Calculated properties

BiSc$_{2}$Se [I4$_{1}$/amd]; r2SCAN, for the best-conducting or the mean polarisation (remark: above a zero of ε1 at 1.08 eV that is too damped to count); lowest plasmon resonance energy (max-conductivity or avg. polarization): 16.70 eV
Cs6Hg4Cd [P63mc]; r2SCAN+rVV10, for the best-conducting or the mean polarisation (remark: above a zero of ε1 at 2.16 eV that is too damped to count); lowest plasmon resonance energy (max-conductivity or avg. polarization): 3.85 eV
Sn$_{2}$Pd$_{3}$Sb [Cmcm]; r2SCAN+rVV10, for the best-conducting or the mean polarisation; lowest plasmon resonance energy (max-conductivity or avg. polarization): 14.66 eV
Zn$_{2}$Ni$_{2}$Ge [P-3m1], wavelength: 555, thickness: 200; PBEsol, for the best-conducting or the mean polarisation (remark: above a zero of ε1 at 2.41 eV that is too damped to count); lowest plasmon resonance energy (max-conductivity or avg. polarization): 14.43 eV
Cr$_{2}$Nb [P6$_{3}$/mmc]; r2SCAN, for the best-conducting or the mean polarisation (remark: above a zero of ε1 at 0.38 eV that is too damped to count); lowest plasmon resonance energy (max-conductivity or avg. polarization): 10.40 eV
Tl$_{4}$K$_{3}$Te$_{4}$ [Immm], wavelength: 555, thickness: 200; PBEsol, for the best-conducting or the mean polarisation (remark: above a zero of ε1 at 0.80 eV that is too damped to count); lowest plasmon resonance energy (max-conductivity or avg. polarization): 10.14 eV
Mg2Pd6P [Immm]; r2SCAN, for the best-conducting or the mean polarisation (remark: above a zero of ε1 at 6.12 eV that is too damped to count); lowest plasmon resonance energy (max-conductivity or avg. polarization): 16.52 eV
Mn$_{7}$Ti$_{5}$ [P-3m1]; r2SCAN, for the best-conducting or the mean polarisation (remark: above a zero of ε1 at 0.50 eV that is too damped to count); lowest plasmon resonance energy (max-conductivity or avg. polarization): 10.82 eV
Au$_{8}$Mn [I4/mmm]; r2SCAN+rVV10, for the best-conducting or the mean polarisation (remark: above a zero of ε1 at 5.93 eV that is too damped to count); lowest plasmon resonance energy (max-conductivity or avg. polarization): 23.51 eV
Bi$_{2}$SnSr$_{2}$ [Immm], wavelength: 1550, thickness: 10; PBEsol, for the best-conducting or the mean polarisation; lowest plasmon resonance energy (max-conductivity or avg. polarization): 10.61 eV
kotulskite (PdTe) [P6$_{3}$/mmc], wavelength: 633, thickness: 10; PBEsol, for the best-conducting or the mean polarisation (remark: above a zero of ε1 at 3.08 eV that is too damped to count); lowest plasmon resonance energy (max-conductivity or avg. polarization): 10.53 eV
AlZr$_{3}$C$_{2}$ MAX phase [P6$_{3}$/mmc]; r2SCAN+rVV10, for the best-conducting or the mean polarisation (remark: above a zero of ε1 at 1.45 eV that is too damped to count); lowest plasmon resonance energy (max-conductivity or avg. polarization): 16.59 eV
Ga$_{3}$IrY$_{3}$ [C2/m]; r2SCAN, for the best-conducting or the mean polarisation (remark: above a zero of ε1 at 0.42 eV that is too damped to count); lowest plasmon resonance energy (max-conductivity or avg. polarization): 13.99 eV
MnP-type PdGe; r2SCAN+rVV10, for the best-conducting or the mean polarisation (remark: above a zero of ε1 at 1.40 eV that is too damped to count); lowest plasmon resonance energy (max-conductivity or avg. polarization): 17.87 eV
SnMg$_{2}$Sc [P4/mmm]; r2SCAN+rVV10, for the best-conducting or the mean polarisation (remark: above a zero of ε1 at 1.29 eV that is too damped to count); lowest plasmon resonance energy (max-conductivity or avg. polarization): 13.32 eV
ordered PdIn$_{0.5}$Al$_{0.5}$ [Fm-3m]; r2SCAN, for the best-conducting or the mean polarisation; lowest plasmon resonance energy (max-conductivity or avg. polarization): 2.21 eV
VTa$_{2}$C$_{3}$ [P-3m1]; r2SCAN, for the best-conducting or the mean polarisation (remark: above a zero of ε1 at 2.04 eV that is too damped to count); lowest plasmon resonance energy (max-conductivity or avg. polarization): 23.83 eV
Al$_{2}$Mn$_{3}$B$_{2}$ [Cmmm]; r2SCAN, for the best-conducting or the mean polarisation (remark: above a zero of ε1 at 2.15 eV that is too damped to count); lowest plasmon resonance energy (max-conductivity or avg. polarization): 21.05 eV
TmTaC2 [R-3m]; r2SCAN, for the best-conducting or the mean polarisation (remark: above a zero of ε1 at 0.63 eV that is too damped to count); lowest plasmon resonance energy (max-conductivity or avg. polarization): 20.87 eV
Bi$_{2}$Rh$_{3}$S$_{2}$ [I2$_{1}$3]; r2SCAN, for the best-conducting or the mean polarisation (remark: above a zero of ε1 at 0.45 eV that is too damped to count); lowest plasmon resonance energy (max-conductivity or avg. polarization): 20.04 eV
Sn$_{2}$CuNiLa [P4/nmm]; r2SCAN, for the best-conducting or the mean polarisation (remark: above a zero of ε1 at 1.52 eV that is too damped to count); lowest plasmon resonance energy (max-conductivity or avg. polarization): 13.68 eV
Fe6AlB2 [Immm]; r2SCAN, for the best-conducting or the mean polarisation; lowest plasmon resonance energy (max-conductivity or avg. polarization): 21.41 eV
Ti6MoCo5 [Immm]; r2SCAN, for the best-conducting or the mean polarisation (remark: above a zero of ε1 at 0.90 eV that is too damped to count); lowest plasmon resonance energy (max-conductivity or avg. polarization): 15.38 eV
tetragonal Nd2CoAl4Ge2 [I4/mmm]; r2SCAN, for the best-conducting or the mean polarisation (remark: above a zero of ε1 at 0.80 eV that is too damped to count); lowest plasmon resonance energy (max-conductivity or avg. polarization): 15.24 eV
Tm-123 (Cu$_{3}$TmBa$_{2}$O$_{7}$); r2SCAN, for the best-conducting or the mean polarisation (remark: above a zero of ε1 at 0.91 eV that is too damped to count); lowest plasmon resonance energy (max-conductivity or avg. polarization): 19.37 eV
Sn$_{4}$MnTi [P6$_{2}$22]; r2SCAN, for the best-conducting or the mean polarisation; lowest plasmon resonance energy (max-conductivity or avg. polarization): 14.78 eV
InY$_{2}$ [P6$_{3}$/mmc]; r2SCAN, for the best-conducting or the mean polarisation (remark: above a zero of ε1 at 0.71 eV that is too damped to count); lowest plasmon resonance energy (max-conductivity or avg. polarization): 12.78 eV
Ti$_{4}$SiC$_{2}$ [Cmcm], wavelength: 633, thickness: 10; r2SCAN, for the best-conducting or the mean polarisation (remark: above a zero of ε1 at 0.71 eV that is too damped to count); lowest plasmon resonance energy (max-conductivity or avg. polarization): 18.34 eV
Ti$_{3}$HfN [Pmn2$_{1}$]; r2SCAN+rVV10, for the best-conducting or the mean polarisation (remark: above a zero of ε1 at 0.28 eV that is too damped to count); lowest plasmon resonance energy (max-conductivity or avg. polarization): 16.51 eV
Cr3Si [Pm-3n]; r2SCAN, for the best-conducting or the mean polarisation (remark: above a zero of ε1 at 0.59 eV that is too damped to count); lowest plasmon resonance energy (max-conductivity or avg. polarization): 22.04 eV
Pb$_{3}$Li$_{8}$ [R-3m]; r2SCAN+rVV10, for the best-conducting or the mean polarisation (remark: above a zero of ε1 at 1.88 eV that is too damped to count); lowest plasmon resonance energy (max-conductivity or avg. polarization): 11.66 eV
PdTe2 [P-3m1]; r2SCAN, for the best-conducting or the mean polarisation (remark: above a zero of ε1 at 5.19 eV that is too damped to count); lowest plasmon resonance energy (max-conductivity or avg. polarization): 17.85 eV